Calculated properties

[transition-state theory on r²SCAN+rVV10] OH-Si(111) (every atop Si site bearing one OH), etch step (*Si)3Si(OH) + HF(g) + HF(g) → (*Si)3SiF + HF(g) + H2O(g) (HF replacing OH, with a second HF as the proton's relay), periodic slab with a lateral area of 1.15 nm² (remark: this method missed its lab check on barriers; a higher saddle may lie on the way; the products lie above the transition state): log10 of the rate constant in s⁻¹ for reaction from the adsorbed state at 25 °C = -5.1, log10 of the rate constant in s⁻¹ for reaction from the adsorbed state at 250 °C = 2.6, log10 of the rate constant in s⁻¹ for reaction from the adsorbed state at 600 °C = 6.6
[transition-state theory on r²SCAN+rVV10] hydroxylated α-cristobalite SiO2(101) (single silanols, 4.9 OH/nm²), reaction Zn-O-H* + AlMe3 → Zn-O-AlMe2* + CH4 (next cycle's ligand exchange; following O-H* + ZnMe2 → O-ZnMe* + CH4 and then O-ZnMe* + H2O → O-Zn(OH)* + CH4; the grafted Zn is bonded to one O and one OH of the surface), periodic cell with a 1.63 nm² cross section (remark: this method missed its lab check on barriers): log10 of the rate constant (s⁻¹) for reaction from the adsorbed state at 100 °C = -0.4, log10 of the rate constant (s⁻¹) for reaction from the adsorbed state at 200 °C = 2.6, log10 of the rate constant (s⁻¹) for reaction from the adsorbed state at 300 °C = 4.6, log10 of the rate constant (s⁻¹) for reaction from the adsorbed state at 400 °C = 6.0
[transition-state theory on HSE06-D3(BJ)//r²SCAN+rVV10] otherwise adsorbate-free AlAs(110) surface, reaction AsH2* → AsH* + H* (decomposition of an adsorbed fragment; the group's H moves to a surface As atom that is three or more bonds from its site) at two bonded surface atoms (Al-AsH2 and As-H), 1.36 nm² slab cell (remark: r2SCAN+rVV10 missed its lab check on barriers; a lower path may exist): base-10 logarithm of the barrier-crossing rate constant in s⁻¹ at 400 °C = 2.0, base-10 logarithm of the barrier-crossing rate constant in s⁻¹ at 550 °C = 3.9, base-10 logarithm of the barrier-crossing rate constant in s⁻¹ at 700 °C = 5.2
[transition-state theory on rev-vdW-DF2//r²SCAN+rVV10] 2×2-reconstructed AlN(0001) with N adatoms and H termination outside the reaction site, reaction SiH3* + H* → SiH4(g) (recombinative desorption) at an adatom and the nearest rest atom (N-SiH3 and Al-H), 1.00 nm² slab cell (remark: r2SCAN+rVV10 missed its lab check on barriers; the products lie above the transition state): base-10 logarithm of the barrier-crossing rate constant in s⁻¹ at 1100 °C = 2.3, base-10 logarithm of the barrier-crossing rate constant in s⁻¹ at 1350 °C = 3.9, base-10 logarithm of the barrier-crossing rate constant in s⁻¹ at 1600 °C = 5.0
[transition-state theory on RPBE//r²SCAN+rVV10] β-Si3N4(0001) terminated with 6.0 NH2 and 6.0 NH groups per nm², reaction Al-N-H* + TiCl4 → Al-N-TiCl3* + HCl (next cycle's ligand exchange; following N-H* + AlMe3 → N-AlMe2* + CH4 and then N-AlMe2* + NH3 → N-AlMe(NH2)* + CH4 and then N-AlMe(NH2)* + NH3 → N-Al(NH2)2* + CH4; the grafted Al is bonded to one N and two NH2 of the surface), periodic cell with a 1.50 nm² cross section (remark: r2SCAN+rVV10 missed its lab check on barriers): log10 of the rate constant (s⁻¹) for reaction from the adsorbed state at 100 °C = -6.8, log10 of the rate constant (s⁻¹) for reaction from the adsorbed state at 200 °C = -2.6, log10 of the rate constant (s⁻¹) for reaction from the adsorbed state at 300 °C = 0.0, log10 of the rate constant (s⁻¹) for reaction from the adsorbed state at 400 °C = 1.9
[transition-state theory on r²SCAN+rVV10] hydroxylated α-Al2O3(0001) with 15.3 bridging OH per nm², reaction O-Si(OEt)3* + H2O → O-Si(OH)(OEt)2* + EtOH (co-reactant's ligand exchange; following O-H* + Si(OEt)4 → O-Si(OEt)3* + EtOH; the grafted Si is bonded to one O of the surface), periodic cell with a 1.37 nm² cross section (remark: this method missed its lab check on barriers): log10 of the rate constant (s⁻¹) for reaction from the adsorbed state at 300 °C = -2.4, log10 of the rate constant (s⁻¹) for reaction from the adsorbed state at 400 °C = -0.4
[transition-state theory on RPBE//r²SCAN+rVV10] bare Ta(110), reaction Cl* + SiMe3* → SiMe3Cl (ligand's removal by a reducing agent's fragment; following SiMe3Cl → SiMe3* + Cl*; the grafted Si is bonded to three Ta of the surface), 1.23 nm² cell (remark: not checked against measurements): base-10 logarithm of the barrier-crossing rate constant in s⁻¹ at 100 °C = -9.8, base-10 logarithm of the barrier-crossing rate constant in s⁻¹ at 200 °C = -4.9, base-10 logarithm of the barrier-crossing rate constant in s⁻¹ at 300 °C = -1.6, base-10 logarithm of the barrier-crossing rate constant in s⁻¹ at 400 °C = 0.7
[transition-state theory on rev-vdW-DF2//r²SCAN+rVV10] amorphous Si2N2O surface bearing 1.7 NH2 groups, 3.4 OH groups and 3.4 NH groups per square nanometer, etch step (*N)(*O)2Si(NH2) + HF(g) + H2O(g) → (*O)2SiF(NH2) + *NH + H2O(g) (HF breaking the Si-N back bond, with H2O as the proton's relay), 1.18 nm² slab cell, reaction at the Si with starting bonds of 1.63 and 1.64 Å to O and 1.71 and 1.72 Å to N, of which the 1.72 Å one is cleaved (remark: r2SCAN+rVV10 missed its lab check on barriers; a higher saddle may lie on the way; its edge-sharing tetrahedra may be unusually reactive; one patch of a glass that a learned potential made; one site of one small amorphous model; the surface is metastable, as it has a lower form): log10 of the rate constant in s⁻¹ for reaction from the adsorbed state at 25 °C = -9.1, log10 of the rate constant in s⁻¹ for reaction from the adsorbed state at 250 °C = 0.0, log10 of the rate constant in s⁻¹ for reaction from the adsorbed state at 600 °C = 4.8
[transition-state theory on HSE06-D3(BJ)//r²SCAN+rVV10] bare wurtzite ZnO(10-10), etch step *OH + *OH → *O + H2O(g) (H2O forming from OH and a neighbouring OH; once the site has reacted with 2 HBr), 1.34 nm² cell (remark: not checked against measurements; the initial surface may have a lower form; the products lie above the transition state): log₁₀[k(25 °C)/s⁻¹] for the barrier-crossing step = -20.4, log₁₀[k(250 °C)/s⁻¹] for the barrier-crossing step = -5.8, log₁₀[k(600 °C)/s⁻¹] for the barrier-crossing step = 2.0
[transition-state theory on HSE06-D3(BJ)//r²SCAN+rVV10 with a ωB97M-V cluster correction] H-terminated Ge(100)-(2×1) (one H per dimer atom), etch step (*Ge)2GeF2 + HF(g) + HF(g) → (*Ge)GeF3 + *GeH + HF(g) (HF breaking the Ge-Ge back bond, with a second HF as the proton's relay; once the site has reacted with 1 HF), periodic slab with a lateral area of 1.28 nm² (remark: r2SCAN+rVV10 missed its lab check on barriers; a lower path may exist): log10 of the rate constant in s⁻¹ for reaction from the adsorbed state at 25 °C = -25.2, log10 of the rate constant in s⁻¹ for reaction from the adsorbed state at 250 °C = -8.8, log10 of the rate constant in s⁻¹ for reaction from the adsorbed state at 600 °C = -0.1
[transition-state theory on rev-vdW-DF2//r²SCAN+rVV10] Cu(111) clean surface, reaction N2H4 → NHNH2* + H* (dissociative adsorption), 0.88 nm² slab cell (remark: r2SCAN+rVV10 missed its lab check on barriers): log10 of the rate constant in s⁻¹ from the adsorbed state at 300 °C = 3.9, log10 of the rate constant in s⁻¹ from the adsorbed state at 400 °C = 5.3
[transition-state theory on r²SCAN+rVV10] otherwise clean GaN(10-10), reaction OH* + H* → O* + H2(g) (elimination from an adsorbed fragment; the group's H leaves with the other site's H, and its O atom bonds to that site) at two bonded surface atoms (Ga-OH and N-H), 1.32 nm² cell (remark: not checked against measurements): base-10 logarithm of the barrier-crossing rate constant in s⁻¹ at 700 °C = -11.0, base-10 logarithm of the barrier-crossing rate constant in s⁻¹ at 900 °C = -6.9, base-10 logarithm of the barrier-crossing rate constant in s⁻¹ at 1100 °C = -4.1
[transition-state theory on ωB97M-V//r²SCAN+rVV10] clean (001) facet of m-WO3, etch step *W + *OH + HF(g) → *W-F + H2O(g) (HF turning OH into H2O; once the site has reacted with 1 HF), lateral cell area of 1.08 nm² (remark: not checked against measurements; the barrier may be largely the molecule's release from another site; the products lie above the transition state): log10 of the rate constant (s⁻¹) from the adsorbed state at 25 °C = 11.6, log10 of the rate constant (s⁻¹) from the adsorbed state at 250 °C = 11.8, log10 of the rate constant (s⁻¹) from the adsorbed state at 600 °C = 11.9
[transition-state theory on r²SCAN+rVV10] Co(0001) clean surface, reaction WCl5 → WCl4* + Cl* (dissociative adsorption), 0.84 nm² slab cell (remark: this method missed its lab check on barriers; its electronic state is in doubt): log10 of the rate constant in s⁻¹ from the adsorbed state at 100 °C = 10.1, log10 of the rate constant in s⁻¹ from the adsorbed state at 200 °C = 10.6, log10 of the rate constant in s⁻¹ from the adsorbed state at 300 °C = 10.9, log10 of the rate constant in s⁻¹ from the adsorbed state at 400 °C = 11.1
[transition-state theory on rev-vdW-DF2//r²SCAN+rVV10] amorphous-phase ZrF4, ligand transfer F* + AlCl(CH3)2 → Cl* + AlF(CH3)2, which hands Cl to a top Zr atom (originally bonded to 6 F), lateral cell area of 1.39 nm² (remark: r2SCAN+rVV10 missed its lab check on barriers; a higher saddle may lie on the way; a lower path may exist; one site of one small amorphous model; the products lie above the transition state): log10 of the rate constant (s⁻¹) from the adsorbed state at 150 °C = 8.6, log10 of the rate constant (s⁻¹) from the adsorbed state at 250 °C = 9.6, log10 of the rate constant (s⁻¹) from the adsorbed state at 350 °C = 10.3
[transition-state theory on r²SCAN+rVV10] clean (-111) facet of m-ZrO2, ligand transfer O* + SiF4 → O-SiF3* + F*, which hands F to a top Zr atom (originally bonded to 6 O), lateral cell area of 1.33 nm² (remark: not checked against measurements; a higher saddle may lie on the way; the saddle covers only a later part of the step): log10 of the rate constant (s⁻¹) from the adsorbed state at 150 °C = 11.6, log10 of the rate constant (s⁻¹) from the adsorbed state at 250 °C = 11.9, log10 of the rate constant (s⁻¹) from the adsorbed state at 350 °C = 12.1
[transition-state theory on rev-vdW-DF2//r²SCAN+rVV10] Re(0001) clean surface, reaction Ti(NMe2)4 → Ti(NMe2)3* + NMe2* (dissociative adsorption), 1.05 nm² slab cell (remark: r2SCAN+rVV10 missed its lab check on barriers): log10 of the rate constant in s⁻¹ from the adsorbed state at 100 °C = 2.8, log10 of the rate constant in s⁻¹ from the adsorbed state at 200 °C = 5.0, log10 of the rate constant in s⁻¹ from the adsorbed state at 300 °C = 6.4, log10 of the rate constant in s⁻¹ from the adsorbed state at 400 °C = 7.4
[transition-state theory on rev-vdW-DF2//r²SCAN+rVV10] adsorbate-free bixbyite In2O3(111), etch step SOCl2(g) → Cl (on 2 In) + SOCl (on 1 In and 1 O), with the surface's In-O parted (SOCl2 breaking its S-Cl bond), periodic slab with a lateral area of 1.78 nm² (remark: not checked against measurements): log10 of the rate constant in s⁻¹ for reaction from the adsorbed state at 25 °C = 10.2, log10 of the rate constant in s⁻¹ for reaction from the adsorbed state at 250 °C = 11.3, log10 of the rate constant in s⁻¹ for reaction from the adsorbed state at 600 °C = 11.9
[transition-state theory on rev-vdW-DF2//r²SCAN+rVV10] W(110) clean surface, reaction OH* → O* + H* (ligand's decomposition on a metal; following H2O → OH* + H), 1.13 nm² slab cell (remark: not checked against measurements): base-10 logarithm of the barrier-crossing rate constant in s⁻¹ at 100 °C = 7.8, base-10 logarithm of the barrier-crossing rate constant in s⁻¹ at 200 °C = 9.0, base-10 logarithm of the barrier-crossing rate constant in s⁻¹ at 300 °C = 9.7, base-10 logarithm of the barrier-crossing rate constant in s⁻¹ at 400 °C = 10.3
[transition-state theory on rev-vdW-DF2//r²SCAN+rVV10] otherwise clean Si0.5Ge0.5(001)-2×1, strained to the lattice of Si (−2.0%), reaction SiHCl* → SiCl* + H* (decomposition of an adsorbed fragment; the group's H moves to a surface Si atom that is two bonds from its site) bridging the two atoms of one dimer (Si and Si), 2.36 nm² cell (remark: r2SCAN+rVV10 missed its lab check on barriers; one random arrangement of the alloy): base-10 logarithm of the barrier-crossing rate constant in s⁻¹ at 400 °C = 5.8, base-10 logarithm of the barrier-crossing rate constant in s⁻¹ at 600 °C = 7.5, base-10 logarithm of the barrier-crossing rate constant in s⁻¹ at 800 °C = 8.6, base-10 logarithm of the barrier-crossing rate constant in s⁻¹ at 1000 °C = 9.3
[transition-state theory on RPBE//r²SCAN+rVV10] OH-functionalized amorphous HfO2 (6.7 groups/nm²), reaction O-ZrCl3* + H2O → O-ZrCl2(OH)* + HCl (co-reactant's ligand exchange; following O-H* + ZrCl4 → O-ZrCl3* + HCl; the grafted Zr is bonded to one O and one OH of the surface), periodic cell with a 1.19 nm² cross section (remark: r2SCAN+rVV10 missed its lab check on barriers; a higher saddle may lie on the way; one patch of a glass that a learned potential made; the barrier may be largely the molecule's release from another site; the saddle may be that of another motion): log10 of the rate constant (s⁻¹) for reaction from the adsorbed state at 400 °C = 9.7
[transition-state theory on rev-vdW-DF2//r²SCAN+rVV10] bare Pd(111), reaction WF6 → WF5* + F* (dissociative adsorption), 1.05 nm² cell (remark: r2SCAN+rVV10 missed its lab check on barriers; its electronic state is in doubt): log10 of the rate constant in s⁻¹ from the adsorbed state at 300 °C = 0.0, log10 of the rate constant in s⁻¹ from the adsorbed state at 400 °C = 1.7
[transition-state theory on rev-vdW-DF2//r²SCAN+rVV10] otherwise clean GaAs(111)A 2×2 surface, reaction C2H5* + H* → C2H6(g) (recombinative desorption) at two bonded surface atoms (Ga-C2H5 and As-H), 1.66 nm² slab cell (remark: r2SCAN+rVV10 missed its lab check on barriers; a higher saddle may lie on the way): base-10 logarithm of the barrier-crossing rate constant in s⁻¹ at 400 °C = 3.8, base-10 logarithm of the barrier-crossing rate constant in s⁻¹ at 550 °C = 5.5, base-10 logarithm of the barrier-crossing rate constant in s⁻¹ at 700 °C = 6.7
[transition-state theory on r²SCAN+rVV10] InP(110) surface, no adsorbates or surface termination groups, reaction H2O → OH* + H* (dissociative adsorption), 1.47 nm² slab cell (remark: this method missed its lab check on barriers): log10 of the rate constant in s⁻¹ from the adsorbed state at 400 °C = 2.8
[transition-state theory on r²SCAN+rVV10] bare Cu2O(111), reaction TiCl4 → TiCl3* + Cl* (dissociative adsorption), periodic cell with a 1.24 nm² cross section (remark: this method missed its lab check on barriers; other bonds change too): log10 of the rate constant (s⁻¹) for reaction from the adsorbed state at 100 °C = 8.8, log10 of the rate constant (s⁻¹) for reaction from the adsorbed state at 200 °C = 9.7, log10 of the rate constant (s⁻¹) for reaction from the adsorbed state at 300 °C = 10.4, log10 of the rate constant (s⁻¹) for reaction from the adsorbed state at 400 °C = 10.8
[transition-state theory on rev-vdW-DF2//r²SCAN+rVV10] uncovered In0.5Ga0.5As (110) crystal face, etch step *AsH2 + *AsH → *As + AsH3(g) (AsH3 forming from AsH2 and a neighbouring AsH; once the site has reacted with 3 HBr), periodic slab with a lateral area of 1.46 nm² (remark: not checked against measurements; a higher saddle may lie on the way; the alloy is an ordered stand-in; the initial surface may have a lower form): log₁₀[k(25 °C)/s⁻¹] for the barrier-crossing step = -12.4, log₁₀[k(250 °C)/s⁻¹] for the barrier-crossing step = -1.2, log₁₀[k(600 °C)/s⁻¹] for the barrier-crossing step = 4.9
[transition-state theory on HSE06-D3(BJ)//r²SCAN+rVV10] hexagonal La2O3, clean (0001) surface, etch step *OH + *OH → *O + H2O(g) (H2O forming from OH and a neighbouring OH; once the site has reacted with 2 HBr), periodic slab with a lateral area of 1.20 nm² (remark: not checked against measurements; the initial surface may have a lower form; the products lie above the transition state): log₁₀[k(25 °C)/s⁻¹] for the barrier-crossing step = -5.8, log₁₀[k(250 °C)/s⁻¹] for the barrier-crossing step = 2.0, log₁₀[k(600 °C)/s⁻¹] for the barrier-crossing step = 6.1
[transition-state theory on rev-vdW-DF2//r²SCAN+rVV10] otherwise H-covered diamond(111), reaction CH3* + H* → CH4(g) (recombinative desorption) at two neighbouring top atoms (C-CH3 and C-H), periodic cell with a 0.88 nm² cross section (remark: r2SCAN+rVV10 missed its lab check on barriers; a spin crossing wasn't calculated): common logarithm of the barrier-crossing rate coefficient in s⁻¹ at 700 °C = -2.6, common logarithm of the barrier-crossing rate coefficient in s⁻¹ at 900 °C = 0.6, common logarithm of the barrier-crossing rate coefficient in s⁻¹ at 1100 °C = 2.9